Relaxed structures from a DFT study of CH3C(O)2CHC(CH2)O adsorbed on Ir(100)

They can include metastable forms and reference structures, such as a clean host or a free molecule. Learned potentials proposed many of the starting structures, and made any amorphous part.

A slab (C5H6Ir80O3), relaxed in rev-vdW-DF2 with the first 48 atoms held:
94
Lattice="10.9144 0 0 0 10.9144 0 0 0 25" pbc="T T F"
Ir 0 0 6
Ir 2.729 0 6
Ir 5.457 0 6
Ir 8.186 0 6
Ir 0 2.729 6
Ir 2.729 2.729 6
Ir 5.457 2.729 6
Ir 8.186 2.729 6
Ir 0 5.457 6
Ir 2.729 5.457 6
Ir 5.457 5.457 6
Ir 8.186 5.457 6
Ir 0 8.186 6
Ir 2.729 8.186 6
Ir 5.457 8.186 6
Ir 8.186 8.186 6
Ir 1.364 1.364 7.929
Ir 4.093 1.364 7.929
Ir 6.822 1.364 7.929
Ir 9.55 1.364 7.929
Ir 1.364 4.093 7.929
Ir 4.093 4.093 7.929
Ir 6.822 4.093 7.929
Ir 9.55 4.093 7.929
Ir 1.364 6.822 7.929
Ir 4.093 6.822 7.929
Ir 6.822 6.822 7.929
Ir 9.55 6.822 7.929
Ir 1.364 9.55 7.929
Ir 4.093 9.55 7.929
Ir 6.822 9.55 7.929
Ir 9.55 9.55 7.929
Ir 0 0 9.859
Ir 2.729 0 9.859
Ir 5.457 0 9.859
Ir 8.186 0 9.859
Ir 0 2.729 9.859
Ir 2.729 2.729 9.859
Ir 5.457 2.729 9.859
Ir 8.186 2.729 9.859
Ir 0 5.457 9.859
Ir 2.729 5.457 9.859
Ir 5.457 5.457 9.859
Ir 8.186 5.457 9.859
Ir 0 8.186 9.859
Ir 2.729 8.186 9.859
Ir 5.457 8.186 9.859
Ir 8.186 8.186 9.859
Ir 1.385 1.356 11.84
Ir 4.099 1.369 11.82
Ir 6.816 1.376 11.828
Ir 9.553 1.359 11.794
Ir 1.364 4.106 11.821
Ir 4.102 4.093 11.842
Ir 6.812 4.082 11.838
Ir 9.546 4.101 11.797
Ir 1.365 6.823 11.819
Ir 4.09 6.814 11.82
Ir 6.812 6.804 11.819
Ir 9.544 6.827 11.802
Ir 9.551 9.543 11.8
Ir 1.373 9.56 11.831
Ir 4.08 9.576 11.839
Ir 6.813 9.564 11.814
Ir 8.219 2.727 13.628
Ir 10.891 2.73 13.622
Ir 8.204 5.462 13.636
Ir 10.889 5.462 13.63
Ir 2.721 8.183 13.637
Ir 5.46 8.19 13.631
Ir 8.193 8.187 13.636
Ir 10.905 8.187 13.634
Ir 8.211 10.906 13.629
Ir 10.885 10.912 13.635
Ir 2.68 2.729 13.658
Ir 5.518 2.697 13.725
Ir 2.689 5.488 13.71
Ir 5.492 5.553 13.703
Ir 5.502 10.815 13.707
Ir 2.698 10.904 13.736
O 5.224 1.286 15.251
O 5.066 4.109 15.322
C 3.761 3.97 15.615
O 3.155 0.256 15.666
C 3.171 2.637 15.702
C 2.995 5.189 15.813
C 3.949 1.334 16.004
H 3.586 6.028 16.197
H 2.226 2.627 16.263
H 2.034 5.058 16.319
C 4.348 1.223 17.472
H 4.884 0.277 17.625
H 5.004 2.06 17.746
H 3.449 1.234 18.103
